formula	space group	system	theory	remark	result
gaseous WOCl3(NHMe2)	-	name: trichloro(dimethylamine)oxotungsten	ωB97M-V//ωB97X-D3(BJ)	not checked against measurements	adiabatic ionization energy 7.78 eV
amorphous HfO2 with 6.7×10¹⁴ OH/cm²	-	reaction O-[C5H13O2Si]* + MoO2Cl2 → O-MoOCl2(O[C5H13O2Si])* at a full inhibitor layer of trimethoxy(propyl)silane (bound by Si(nPr)(OMe)3 + H* → SiC5H13O2* + CH4O; 2.5 per nm²), 10 Pa gas pressure, 1.19 nm² cell	transition-state theory on rev-vdW-DF2//r2SCAN+rVV10	not checked against measurements; an unconfirmed saddle; one patch of a glass that a learned potential made; the product can fall back, so it assumes a further step that takes 1 s; with estimated vibrations	log10 of the net rate per site in s⁻¹, ignoring competing reactions (250 °C) -13.4; log10 of the net rate per site in s⁻¹, ignoring competing reactions (400 °C) -13.5; log10 of the net rate per site in s⁻¹, ignoring competing reactions (550 °C) -13.5
the gas-phase ion-pair formation e⁻ + TaI → Ta⁺ + I⁻ + e⁻	-	-	ωB97M-V//ωB97X-D3(BJ)	not checked against measurements; a ground state's spin is unsure; an atom's spin-orbit lowering may be too small	thermochemical threshold energy at 0 K 6.96 eV
InGaZnO4 (R3m) containing 1.4×10²¹ cm⁻³ of Hf_Zn defects (11.1% of Zn sites)	-	host crystal with unmixed Ga and Zn layers at its undoped r2SCAN lattice constants, regularly spaced neutral dopants, without spin-orbit effects	r2SCAN meta-GGA	not checked against measurements	Fermi level above the conduction band edge (undoped host with as many electrons in rigid bands) 1.875 eV; density of states at the Fermi level (undoped host with as many electrons in rigid bands) 3.1e+21 per eV per cm³
GaN	-	complex of the N self-interstitial and the N self-interstitial, most favourable atomic arrangement for each defect charge	HSE06 hybrid DFT	not checked against measurements	change in formation energy at a hydrostatic volume change of -1.5% (charge +2, Fermi level at the valence band top) 392 meV; change in formation energy at a hydrostatic volume change of +1.5% (charge +2, Fermi level at the valence band top) -380 meV; change in formation energy at -2% biaxial strain in the (001) plane (charge +2, Fermi level at the valence band top) 1301 meV; change in formation energy at +2% biaxial strain in the (001) plane (charge +2, Fermi level at the valence band top) -953 meV; change in formation energy at -1% strain under uniaxial stress along [100] in the most favourable orientation (charge +2, Fermi level at the valence band top) 155 meV; change in formation energy at +1% strain under uniaxial stress along [100] in the most favourable orientation (charge +2, Fermi level at the valence band top) -208 meV
sulfur–indium neutral-atom pair in isolation	-	pair energy minus the sum of the isolated-atom energies, lowest state found	scalar-relativistic r2SCAN	not checked against measurements	interaction energy (1.3 Å apart) 32.43 eV; interaction energy (1.4 Å apart) 20.41 eV; interaction energy (1.5 Å apart) 12.09 eV; interaction energy (1.6 Å apart) 6.355 eV; interaction energy (1.8 Å apart) -0.076 eV; interaction energy (2 Å apart) -2.652 eV
MoNCl4* dissociation to MoNCl3* and Cl* on the Mo/N termination of β-Mo2N(001)	-	-	rev-vdW-DF2	this method puts whole depositions too far uphill	reaction energy (each species adsorbed separately) -1.13 eV
the aqueous cleavage of the Ge-O bond of Ge(OH)3-OSi(OH)3 (a cluster model of SiGe's oxide) by HF2⁻	-	3 further explicit waters, etchant at 1 mol/L, associative path	r2SCAN-D4/SMD//B3LYP-D4	this method missed its lab check	Gibbs energy of the reactant complex relative to the separated reactants (25 °C) -16.5 kJ/mol; Gibbs energy of the first transition state relative to the separated reactants (Ge-F forms, 25 °C) 4.1 kJ/mol; Gibbs energy of the intermediate relative to the separated reactants (adduct, 25 °C) -14.3 kJ/mol; Gibbs energy of the second transition state relative to the separated reactants (Ge-O breaks and H transfer, 25 °C) 3.3 kJ/mol; Gibbs energy of the product complex relative to the separated reactants (25 °C) -32.3 kJ/mol
4H-SiC	No. 186	complex of the O interstitial and the O interstitial, 4H polytype, charge -1, spin 1/2, about C1 symmetry, nucleus: C with 4 Si at 1.86 to 1.90 Å, 2.92 Å from the atom with the most spin	HSE06 hybrid DFT	this charge is never the stable one	principal ¹³C hyperfine value (smallest in size) 6.42 MHz; principal ¹³C hyperfine value (middle in size) 6.52 MHz; principal ¹³C hyperfine value (largest in size) 16.5 MHz; core-polarization part of the isotropic ¹³C hyperfine coupling -3.23 MHz
fluorinated β-Ga2O3(010), with 11.6 F per nm²	-	ligand transfer F* + Al(CH3)3 → CH3* + AlF(CH3)2, which hands CH3 to a top Ga atom (originally bonded to 3 F and 2 O), 1.37 nm² cell	r2SCAN+rVV10	this method missed its lab check on barriers; the saddle may be that of another motion; the surface is metastable, as it has a lower form	transition-state energy (relative to the separated reactants) -2.18 eV; reverse barrier (from the adsorbed products) 0.75 eV; overall barrier (largest rise from any state to a later one, desorption included) 1.81 eV
gas-phase dissociative electron attachment e⁻ + Hf(tBu)Cl3 → Hf(tBu)Cl2 + Cl⁻	-	-	PBE0-D3(BJ)//ωB97X-D3(BJ)	not checked against measurements	thermochemical threshold energy at 0 K 1.82 eV
amorphous SiO2 with 4.1 OH per nm²	-	tricarbonyl(trimethylenemethane)ruthenium adsorbed on a full inhibitor layer of tris(dimethylamino)(methyl)silane (bound by SiMe(NMe2)3 + H* → SiC5H15N2* + C2H7N; 1.4 per nm²), 1.45 nm² cell	transition-state theory on optB88-vdW//r2SCAN+rVV10	not checked against measurements; one patch of a glass that a learned potential made; the slab has a lower form; with estimated vibrations	Arrhenius activation energy of molecular desorption (250 °C) 0.73 eV; log10 of the rate constant of molecular desorption in s⁻¹ (150 °C) 8.8; log10 of the rate constant of molecular desorption in s⁻¹ (250 °C) 10.5; log10 of the rate constant of molecular desorption in s⁻¹ (350 °C) 11.6